Simulation summary

Within r2SCAN, V_O near the SiO2/4H-SiC interface, polar (0001) and (000-1) faces (0.7 Å into the amorphous SiO2 from interface 2, the C face, (000-1), of 4H-SiC against SiO2, at a site bonded to 1 C + 1 Si) (remark: one site in one model; shallow levels aren't counted) is found to have a thermodynamically stable charge state over the entire 4H-SiC band gap of 0.00 e. Within r2SCAN, an In atom (bonded to 5 O and 1 H; to 5 O without the defect; 2.02 Å from the defect) at interstitial H (charge -1; as H on metal; nearest metals In at 2.0 Å, In at 2.0 Å, In at 2.7 Å, In at 3.1 Å and In at 3.2 Å) in amorphous oxide of In and Zn in the atomic ratio 5:1 (remark: such values missed their lab check, which had only other elements; a learned potential made the glass; usually not the lowest form at this charge; includes a lasting rearrangement of the glass) is found to have a ¹¹⁵In quadrupole coupling C_Q (eQV_zz/h) of 90 MHz and a η_Q of 0.70. Within a mean-field microkinetic model on optB88-vdW//rev-vdW-DF2 (worse than guessing on published processes), thermal Ir ALD on Ir(111) using (MeCp)Ir(CHD) followed by O3 (doses: 10 Pa for 2 s then 100 Pa for 10 s, with 5 s purges, chd: 1,3-cyclohexadiene) (remark: this model missed its lab check; the model has no sink for the precursor's carbon, so any that stays limits growth; saturation is unsure, as dense layers rebuild the surface; self-limited growth) is found to have a net Ir atom uptake per ALD cycle at 200 °C of 2.2 atoms/nm² and a net Ir atom uptake per ALD cycle at 300 °C of 2.8 atoms/nm². an isolated pair of neutral As and Ta atoms (lowest electronic state found, relative to the separate atoms) was studied in scalar-relativistic r2SCAN (remark: not checked against measurements), where its V(r = 0.8 Å) equals 481.4 eV and its V(r = 0.9 Å) equals 294.5 eV. Within r2SCAN+rVV10//rev-vdW-DF2, the step in which adsorbed Ti(CH3)(NH)Cl3 and adsorbed H react to give adsorbed Ti(NH)Cl3 and adsorbed CH4 on N/Ti-terminated TiN(100) (remark: the same calculation in rev-vdW-DF2 missed its lab check) is found to have a barrier height from the separately adsorbed reactants of 1.18 eV. gaseous BH2(NHMe)⁺ (doublet, cation of: (methylamino)borane) was studied in ωB97X-D3(BJ), where its central atom–ligand distance d(B–H) equals 1.191 angstrom, its B–N separation equals 1.474 angstrom, its θ_H-B-H equals 126 ° and its θ(H–B–N) equals 117 °. Within DD-PBE0 on HSE06 geometries, Li substituting for Ga (Li_Ga) in wurtzite GaN (q = -1, S = 1/2, approximately C_3v symmetry) is found to have a total spin population on the Ga atoms of -0.02 electrons, a total spin population on the Li atoms of 0.02 electrons and a total spin population on the N atoms of 1.00 electrons. Within LC-ωPBE-D3(BJ)/SMD//B3LYP-D4, the wet-etch step in which aqueous OH⁻ cleaves SiF3-H at the Si-H bond (explicit solvation by 3 further H2O, 1 mol dm⁻³ etchant, associative mechanism as an alternative to the lowest route found) (remark: this method missed its lab check; rough, as a constrained structure stands in for a saddle) is found to have a Δ‡G at 25 °C (greatest increase from the reactants or any preceding local minimum) of 94.6 kJ/mol. baddeleyite-type (P21/c) HfO2 with Sc substituting 6.25% of the cations, dopant-compensating vacancies on 1.56% of the O sites and additional uncompensated vacancies on 1.56% of the O sites (σ = 0, single SQS configuration, Hf30Sc2O62) was studied in r2SCAN+rVV10, where its mean BEC of Sc equals 3.98 e, its mean BEC of Hf equals 5.05 e and its mean BEC of O equals -2.57 e. Within rev-vdW-DF2, *HCN → *CH + *N on NbSi2(10-12) (Si-terminated) (remark: the barrier may be far too high, as the path may not begin at the reactant's lowest pose) is found to have a C-N bond length in the transition state (breaking bond) of 1.78 angstrom, a magnitude of the TS imaginary frequency with the slab atoms held fixed of 512 1/cm, a transition-state net Bader charge of the adsorbate of -2.43 e and a ZPE correction to the forward barrier of -0.09 eV. interstitial C in a heterostructure of monoclinic HfO2(001) between Ti3AlC(001) electrodes (7.5×10¹³ cm⁻² in the outer plane of the electrode at interface 1) was studied in HSE06 (remark: one site in one model; run without spin), where its Bader charge on C equals -2.58 e. the gas-phase reaction SiH3(nBu) → SiH2 + butane was studied in ωB97M-V//PBE0-D3(BJ) (remark: this method missed its lab check), where its ΔH‡ (298 K), one step equals 293.1 kJ/mol, its ΔG‡ (298 K, 1 bar), one step equals 290 kJ/mol, its ΔG‡ (500 K, 1 bar), one step equals 289 kJ/mol and its ΔG‡ (700 K, 1 bar), one step equals 288 kJ/mol. (Ca, Hf)-codoped w-Al0.75Sc0.25N with Ca on 4.17% and Hf on 4.17% of cation sites (zero stress, one Al32Sc12Hf2Ca2N48 special quasirandom structure (SQS), single-domain) was studied in PBEsol (remark: not checked against measurements), where its elastic tensor component C11 equals 283 GPa, its elastic tensor component C12 equals 145 GPa, its elastic tensor component C13 equals 128 GPa, its elastic tensor component C33 equals 203 GPa and its elastic tensor component C44 equals 91 GPa. Within ωB97X-D3(BJ), gaseous TiCl4(NH3)⁻ (doublet, anion of: amminetetrachlorotitanium) is found to have a shortest centre–ligand Ti–Cl bond distance of 2.320 angstrom, a center-to-ligand d_max(Ti–Cl) of 2.333 angstrom, a Ti–N separation of 2.278 angstrom, a smallest chlorine–titanium–chlorine angle of 96 °, a max. bond angle Cl-Ti-Cl of 121 ° and a minimum Cl-Ti-N angle of 81 °. SiH2F2(ads) → SiHF2(ads) + H(ads) on CoSi(100) with mixed Co/Si termination was studied in optB88-vdW//rev-vdW-DF2 (remark: the same calculation in rev-vdW-DF2 missed its lab check; it probably has a faster way to split), where its activation energy from the adsorbed reactant equals 0.35 eV and its transition-state energy relative to the gas-phase reactant equals -0.81 eV. Within a mean-field microkinetic model on r2SCAN+rVV10//rev-vdW-DF2 (worse than guessing on published processes), thermal ALD of Ru on Ru(0001) from RuF5, then HI, then H2 (doses: 10 Pa for 2 s then 100 Pa for 10 s then 100 Pa for 10 s, with 5 s purges) (remark: this model missed its lab check; self-limited growth; the outcome rests on a by-product's vapour pressure, which is very unsure) is found to have a net Ru atom uptake per ALD cycle at 200 °C of 3.7 atoms/nm². The reaction O-[C3H9Si]* + HfCpCl3 → O-Hf(C5H5)Cl2* + [C3H9Si]Cl (HfCpCl3 = trichloro(cyclopentadienyl)hafnium) at a full inhibitor layer of (dimethylamino)trimethylsilane (bound by SiMe3(NMe2) + H* → SiC3H9* + C2H7N; 2.5 per nm²) on amorphous HfO2 surface bearing 6.7 OH groups per nm² (1.19 nm² of surface per supercell) was studied in ωB97M-V//r2SCAN+rVV10 (remark: not checked against measurements; from a constrained structure, not a true saddle; one patch of a glass that a learned potential made; the products lie above the transition state), where its transition-state energy relative to the separated reactants equals -0.35 eV. the gas-phase dissociative ionization e⁻ + RuH2F2 → RuHF2 + H⁺ + 2 e⁻ was studied in PBE0-D3(BJ)//ωB97X-D3(BJ) (remark: not checked against measurements), where its E_th (thermochemical, 0 K) equals 15.96 eV. Within transition-state theory on PBE0-D3(BJ), the gas-phase reaction Mo(NtBu)2(OiPr)2 → Mo(NtBu)2(OH)(OiPr) + propene (remark: not checked against measurements) is found to have a log10(k∞/s⁻¹) at 200 °C of -12.5, a log10(k∞/s⁻¹) at 300 °C of -7.9 and a log10(k∞/s⁻¹) at 400 °C of -4.6. Within rev-vdW-DF2, Al(N(CH3)2)2(Cp)* → Al(N(CH3)2)2* + (Cp)* on the Al/Sc-terminated Al3Sc(111) surface is found to have an Al-C bond length in the transition state (breaking bond) of 2.62 angstrom, a magnitude of the TS imaginary frequency with the slab atoms held fixed of 61 1/cm and a ZPE correction to the forward barrier of -0.06 eV. Within ωB97X-D3(BJ), gaseous Ga(NMe2)3⁺ (doublet, cation of: tris(dimethylamido)gallium) is found to have a Hirshfeld charge of the gallium atom of 0.61 e, a minimum Hirshfeld charge of any NMe2 ligand of -0.04 e, a max. Hirshfeld charge per NMe₂ ligand of 0.46 e, an unpaired spin population on gallium from Hirshfeld analysis of 0.02, a lowest Hirshfeld spin population of any NMe2 ligand of 0.01 and a highest sum of Hirshfeld atomic spin populations over one dimethylamido ligand of 0.95. Within r2SCAN, the complex formed by Mg substituting for Si and P substituting for Si (Mg_Si–P_Si) in β-Si3N4 (charge 0, C1 symmetry, local vibrational mode: the only one, mainly a stretch of N-P) is found to have a harmonic ¹⁴N → ¹⁵N isotope shift for an N atom 1.57 Å from the defect P atom of -27.9 1/cm. hexagonal wurtzite Al0.75Sc0.25N having Be on 6.25% of its cation sites and compensating vacancies on 2.08% of its N sites (zero stress, one Al33Sc12Be3N47 special quasirandom structure (SQS), single-domain) was studied in PBEsol (remark: the same calculation in r2SCAN+rVV10 missed its lab check), where its piezo coefficient d33 equals 16.9 pm/V, its piezo coefficient d31 equals -6.3 pm/V, its piezo coefficient d15 equals -3.0 pm/V and its effective d33,f of a film clamped by its substrate, along c equals 9.97 pm/V. a pair of neutral Ca and Fe atoms in vacuum (lowest-energy electronic solution found, head-on encounter, energy as E_CM) was studied in scalar-relativistic MP2 (remark: not checked against measurements), where its apsis of the collision at 100 eV equals 0.889 angstrom, its apsis of the collision at 300 eV equals 0.691 angstrom, its apsis of the collision at 1000 eV equals 0.4987 angstrom and its apsis of the collision at 3000 eV equals 0.333 angstrom.